Computed values

formula, space group, case, method, remark, result
a-In–Ga–Zn–O with cation ratio In:Ga:Zn = 1:3:2, -, "O atom (bonded to 1 In, 1 Ga and 1 Zn at 1.85 to 2.17 Å), melt-quench model no. 7, without defects", LAK on r2SCAN geometries, such values missed their lab check; a learned potential made the glass, ¹⁷O quadrupole coupling C_Q (eQV_zz/h) 3.17 MHz
a-InGaZnO4 with interstitial H, -, "168-atom supercell, sample 7", HSE06 + transition-state theory with r2SCAN prefactors, "a learned potential made the glass; the activation energy is too high, to judge by measurements", "activation energy of diffusion for the defect in the +1 charge state, 100–400 °C 1.19 eV; log10 of the diffusion pre-exponential factor D0 in cm²/s, charge state +1, 100 to 400 °C -1.6"
gas-phase ligand exchange Ni(CH2CHCH2)Cp + AlCl3 → NiCpCl + Al(CH2CHCH2)Cl2, -, -, r2SCAN-D4//ωB97X-D3(BJ), not checked against measurements, ΔH_rxn at 298 K 98.8 kJ/mol
amorphous HfO2 with 6.7 OH per nm², -, "reaction O-H* + Hf(NMe2)4 → O-Hf(NMe2)3* + HNMe2 (Hf(NMe2)4 = tetrakis(dimethylamido)hafnium) at a full inhibitor layer of ethanethiol (bound by EtSH + OH* → C2H5S* + H2O; 3.3 per nm²), less one molecule per cell,, 1.19 nm² cell, gas at 10 Pa", transition-state theory on rev-vdW-DF2//r2SCAN+rVV10, not checked against measurements; an unconfirmed saddle; one patch of a glass that a learned potential made; the separated products may be too high; with estimated vibrations, "log10 of the site-normalised net rate (s⁻¹) at 150 °C, parallel reactions not considered 4.1; log10 of the site-normalised net rate (s⁻¹) at 250 °C, parallel reactions not considered 4.0; log10 of the site-normalised net rate (s⁻¹) at 350 °C, parallel reactions not considered 3.2"
added oxygen atom in amorphous Ru72B28, -, "in one cell, at the most stable site, with nearby atoms B 1.40, B 1.44, Ru 2.03 Å away", r2SCAN meta-GGA, a learned potential made the glass, O net atomic charge (Bader partitioning) -1.58 e; approx. partial volume V_O 8.3 Å³; maximum host-atom displacement (B atom) 0.69 Å
"SiF4 adsorbed on bare Si0.5Ge0.5(100), with buckled dimers (p(2×2))", -, "coverage 0.82 per nm², intact", r2SCAN+rVV10, "this method missed its lab check; one random arrangement of the alloy; at best metastable, as a reacted form is lower in r2SCAN+rVV10", "electronic adsorption energy ΔE_ads, exothermic negative -0.32 eV"
bare Cu(111) surface, -, "reaction triazole → C2H3N3* (with its ring open; triazole = 1,2,4-triazole), slab cell with a surface area of 0.88 nm²", optB88-vdW//r2SCAN+rVV10, r2SCAN+rVV10 missed its lab check on barriers, activation energy Ea referenced to the adsorbed state 1.81 eV; ΔETS (vs. separated reactants) 1.01 eV
rutile TiO2 with 2 Al_Ti and 1 V_O per 16-f.u. cell, -, "lowest arrangement found, (101) film strained 50% of the way to the lattice of IrO2, space group Cm, the ideal rutile cell's axes", r2SCAN+rVV10, "this method missed its lab check; the rutile cell can't hold a distortion that may lower it; functionals give different space groups; for one orientation of the dopants; the cell is polar, so this may be a frozen ferroelectric's response; r2SCAN+rVV10 missed a lab check of how strain shifts anatase's soft mode; undoped rutile TiO2 comes out much too soft", soft-mode frequency ωs in the a direction 82 cm⁻¹; b-axis soft-mode frequency 82 cm⁻¹; soft-mode frequency (E ∥ c) 39 cm⁻¹; relative weight of the soft mode in the phonon part of the permittivity (E ∥ a) 0.45; relative contribution of the soft mode to the lattice dielectric constant along b 0.42; relative contribution of the soft mode to the lattice dielectric constant along c 0.79
the gas-phase abstraction MoOCl4 + CH3 → MoOCl3 + CH3Cl, -, -, ωB97M-V//ωB97X-D3(BJ), this method missed its lab check on transition metals' reaction enthalpies, ΔH_rxn at 298 K -176.2 kJ/mol; reaction Gibbs energy ΔrG at 100 °C and 1 bar -188.8 kJ/mol; reaction Gibbs energy ΔrG at 200 °C and 1 bar -191.4 kJ/mol; reaction Gibbs energy ΔrG at 300 °C and 1 bar -193.6 kJ/mol; reaction Gibbs energy ΔrG at 400 °C and 1 bar -195.6 kJ/mol
Ru2NbAl, Fm-3m, "averaged over orientations, single crystal with fully diffuse surfaces", PBEsol + a Boltzmann size-effect model, "not checked against measurements; its bulk resistivity comes from a calculation that missed its lab check; it has a gap in HSE06, so may be no metal", electrical resistivity at T = 295 K for a square cross-section interconnect line with 5 nm width 198 uOhm cm; electrical resistivity at T = 295 K for a square cross-section interconnect line with 10 nm width 114 uOhm cm; electrical resistivity at T = 295 K for a square cross-section interconnect line with 20 nm width 70.4 uOhm cm; electrical resistivity at T = 295 K for a square cross-section interconnect line with 50 nm width 43.9 uOhm cm
alpha-Ga2O3, -, "gallium vacancies, -3 charge state, 1 × 10²⁰ defects per cm³, excluding scattering by free carriers, isotropic average", HSE06 (partly with r2SCAN force constants) + T-matrix and Boltzmann transport, the same calculation in r2SCAN missed its lab check on dopants that give free carriers; the defect's scattering is probably a little low; the change in the bonds probably reaches beyond the atoms calculated; a lower structure may have been missed; this charge state may not be the stable one, 300 K lattice thermal conductivity with phonon MFPs boundary-limited to 20 nm 4.84 W m⁻¹ K⁻¹; 300 K lattice thermal conductivity with phonon MFPs boundary-limited to 100 nm 6.94 W m⁻¹ K⁻¹; 300 K lattice thermal conductivity with phonon MFPs boundary-limited to 1000 nm 9.86 W m⁻¹ K⁻¹
Zn in place of one Ti atom 1.3 Å below the Al-terminated Al3Ti(110) surface, -, Zn relaxes off the site, r2SCAN+rVV10 on rescaled rev-vdW-DF2 geometries, the same calculation in rev-vdW-DF2 missed its lab check on pure metals, "substitution energy E_sub (Zn on the Ti site, elemental solid reference states) 1.90 eV; seg. energy (ref. like site at depth 4.0 Å, negative favors this site) -0.05 eV"
cristobalite-like GeSe2, I-42d, Zn on Ge's site, G0W0 from r2SCAN + r2SCAN+rVV10 relaxation energies, not converged with the cell's size; not checked against measurements, (0/2-) defect level above the top of the valence band 1.11 eV
gaseous Ta(NEt)H3⁺, -, "doublet, cation of: (ethylimido)trihydridotantalum", ωB97X-D3(BJ), -, Hirshfeld atomic charge of Ta 0.97 e; Hirshfeld charge on the ethylimido ligand 0.25 e; Hirshfeld charge q per single-atom H ligand on the central Ta -0.07 e; integrated spin density on the Ta atom (Hirshfeld partitioning) 0.14; Hirshfeld spin population on the ethylimido ligand 0.83; Hirshfeld spin on each terminal H bound directly to the central Ta 0
Si3N4 with an overlayer of SiO2, -, "O vacancy (charge 0; 1.4 Å into the amorphous SiO2 from the interface; nearest its centre are N at 0.1 Å, Si at 1.6 Å and Si at 1.7 Å) in a stack", PBEsol on HSE06 geometries, atoms' shifts narrowly missed their lab check; one small model of the interface; atoms move off their sites, "defect-induced Si 2p XPS binding energy shift in the initial-state approximation for the one atom of the lower-valued of 2 types located 3.1 Å from the center of the defect -0.15 eV; defect-induced chemical shift of the silicon 2p binding energy (initial state, one atom, higher-valued of 2 environments at 3.1 Å from the defect centre) 0.92 eV; defect-induced initial-state O 1s core-level shift for one atom 3.3 Å from the defect center -0.27 eV; defect-induced initial-state Si 2p core-level shift for one atom 3.3 Å from the defect center -0.30 eV; defect-induced initial-state Si 2p core-level shift for one atom 3.4 Å from the defect center 0.03 eV"
InAl7N8, No. 8, "In-site B (B_In), chemically ordered alloy", r2SCAN with HSE06 band edges + a polaron self-interaction correction, may be too deep; a charge may not be stable; the host's gap may be too narrow, (1+/0) defect level above the top of the valence band 0.07 eV; (1+/0) defect level below the bottom of the conduction band 4.46 eV
α-quartz SiO2, P3221, "As on Si's site next to a vacancy of Si, charge 0, spin 1/2, about C1 symmetry, nucleus: Si with 4 O at 1.60 to 1.61 Å, 4.13 Å from the atom with the most spin", HSE06 hybrid DFT, -, local spin population from Voronoi analysis 0.000 electrons
polar orthorhombic (Pca21) Hf0.5Zr0.5O2 with Te on 3.12% of the cation sites, -, "unstressed, a single quasi-random Zr16Hf15TeO64 supercell, uniform P reversal in which polar and spacer layers trade places", r2SCAN+rVV10, not checked against measurements, E_reversed − E_initial (dopants fixed in place) 0.2 meV per formula unit; Ps along c (ΔP/2) 51.9 μC/cm²
As DB (AsGaIn back-bonded) near Al2O3/In0.5Ga0.5As(001) with As termination, -, "0.9 Å beneath the top (001) surface of In0.5Ga0.5As, As-terminated, in contact with Al2O3, interface 1", TASK, one site in one model; the carrier is trapped on other atoms nearby; the same calculation in HSE06 failed its lab check on Si and SiC, "E(0/-1) − EV, with EV of In0.5Ga0.5As 0.04 eV"
amorphous InZnO_x (In/Zn = 5/1), -, "O atom (bonded to 3 In and 1 Zn; 3.01 Å from the defect) at an O vacancy (charge 0; the missing O was bonded to 3 In; nearest metals In at 1.9 Å, In at 2.5 Å, In at 2.5 Å, In at 3.1 Å and In at 3.3 Å)", r2SCAN meta-GGA, such values missed their lab check; a learned potential made the glass; it may ionize in a larger cell, ¹⁷O quadrupole coupling C_Q (eQV_zz/h) -2.80 MHz; asymmetry ηQ of the quadrupole coupling tensor 0.88
aqueous equilibrium [AsCl3] + Cl⁻ ⇌ [AsCl4]⁻, -, -, ωB97M-V/SMD//B3LYP-D4 with no outer waters, this method missed its lab check; the method's mean absolute error on like measurements is 8.1 log units, log10 of the stability constant at 25 °C 1.3; standard-state reaction Gibbs free energy (25 °C) -7.3 kJ/mol
AlN, -, "N-site S (S_N), q = +1", r2SCAN meta-GGA, such values missed their lab check, "initial-state EB(defective) − EB(pristine) for N 1s, averaged over 3 atoms 3.1 Å from the defect center 0.45 eV; initial-state EB(defective) − EB(pristine) for N 1s, averaged over 8 atoms 3.2 Å from the defect center 0.55 eV; N 1s initial-state CLS (binding-energy scale, perfect-crystal reference) of one atom at a distance of 4.9 Å from the defect centre 0.69 eV"
B2 LuAu, Pm-3m, r2SCAN structure, r2SCAN + Boltzmann transport with a constant mean free path, not checked against measurements, "relative resistivity change in a transverse magnetic field (orbital effect, averaged over three axes, B times mean free path of 100 T nm) 0.84 %; relative resistivity change in a transverse magnetic field (orbital effect, averaged over three axes, B times mean free path of 1000 T nm) 22 %; longitudinal orbital MR ratio [ρ(B) − ρ(0)]/ρ(0) at Bℓ = 100 T nm, three-axis mean 0.26 %; longitudinal orbital MR ratio [ρ(B) − ρ(0)]/ρ(0) at Bℓ = 1000 T nm, three-axis mean 6.4 %"
Ru(0001) with 4.0 Br per nm² on its terrace, -, "etch step *RuBr + *Br → RuBr2(g) (the Ru is an adatom, and takes Br from the terrace), 1.01 nm² cell", r2SCAN+rVV10, -, "Ru-Br separation at the saddle point (bond formed in the reaction) 2.69 Å; r‡(Ru-Br), shorter of two cleaved bonds 2.64 Å; Ru-Br distance at the transition state, a bond that the reaction breaks, longer of two 3.00 Å; lower-bound estimate of the imaginary harmonic frequency at the transition state 49 cm⁻¹"
hcp Ru(0001) / 3 atomic planes of N-terminated rock-salt TiN(111) / fcc Rh(111) junction, -, "lowest layer named first, shared in-plane supercell holding 9:7:9 surface cells, peak strain 1.4%, angle between close-packed rows across the lower interface 19°, across the upper 19°", r2SCAN meta-GGA, an idealized interface, interfacial interlayer distance at the upper TiN/Rh interface 1.87 Å; smallest nitrogen-rhodium distance between the TiN and the upper Rh 2.02 Å; smallest titanium-rhodium distance between the TiN and the upper Rh 2.79 Å
CH3NCH on the Sc/Si-terminated ScSi(010) surface (c < a < b setting), -, -, optB88-vdW//rev-vdW-DF2, the same calculation in rev-vdW-DF2 missed its lab check, "formation energy referenced to gas-phase CH4, NH3 and H2 1.69 eV"
aqueous cleavage of the Si-N bond of Si(NHSiH3)3-NH2 (a cluster model of silicon nitride) by water (helped by NH4⁺), -, "3 extra explicit H2O, [etchant] = 1 M, associative pathway", LC-ωPBE-D3(BJ)/SMD//B3LYP-D4, this method missed its lab check; the change with temperature is unreliable; the vibrations don't confirm a saddle; ωB97M-V's Si-N barriers are far below those from measured etch rates, log10(k_Eyring/s⁻¹) per bond at 80 °C with 1 mol/L etchant 2.9
ferroelectric LiTaO3, -, interstitial Cl (Cl_i), G0W0 from r2SCAN + r2SCAN relaxation energies, a lower state may be missing; an unsure finite-size correction; the host's gap is unsure; the guest may have taken a host atom's site; not converged with the cell's size; not checked against measurements, (5+/3+) defect level above the top of the valence band 0.83 eV
gaseous PMe3, -, -, PBE0-D3(BJ), -, central-atom-to-ligand P-C distance 1.839 Å; IAO partial charge of the central P atom 0.57 e; Bader charge of the central P atom 1.55 e
NiAl(110) (clean surface), -, "surface Al atom (bonded to 6 Ni and 4 Al, and to O of the adsorbate; level with the adsorbate-free surface's top heavy atom; one of 2 alike) beside reacted H2O2 (split into 2 × OH (on Al and Ni)), 1.08 nm⁻² coverage", RPBE ΔSCF on r2SCAN+rVV10 geometries, "its lab check passed, but had no case like this; other products may be lower", ΔEB(Al 2p3/2) relative to the substrate line 0.46 eV
"unsupported ultrathin film of alpha-phase Al2O3 (corundum, R-3c) consisting of 2 cation layers parallel to (11-20)", -, "bare slab, Miller indices for a 4.8 × 4.8 × 13.0 Å cell", r2SCAN+rVV10, not checked against measurements; it may have no barrier to the lower form; only metastable; the k-mesh can miss a band edge, "EA (bulk band edge, mean of both faces) 1.23 eV"
beta-Si3N4, -, "Si-site B (B_Si), charge 0, spin 1/2, about Cs symmetry, nucleus: N with 1 B at 1.74 Å and 2 Si at 1.81 Å, with the most spin", HSE06 hybrid DFT, -, isotropic part of the nitrogen-14 hyperfine tensor 31.6 MHz; ¹⁴N dipolar HFCC A_dip (A∥ = A_iso + 2A_dip) 36.6 MHz; ¹⁴N nuclear quadrupole coupling constant 3.35 MHz; asymmetry of the EFG tensor 0.03; local spin population from Voronoi analysis 0.741 electrons; net s-electron spin within the atom's projector augmented-wave sphere 0.021 electrons